formula & symmetry & method & remark & heat of formation [eV/atom] \\
\hline
AuBaGe & P6$_{3}$/mmc, No. 194 & PBEsol & - & -0.66 \\
Cd$_{4}$MnSe$_{2}$Te$_{3}$ & Imm2, No. 44 & PET-OMat-S (machine-learned potential) & not the ground state & -0.45 \\